First-principles data

Ba$_{2}$Pb(PO$_{4}$)$_{2}$ [R-3m] by HSE06 => calculated band gap 5.8 eV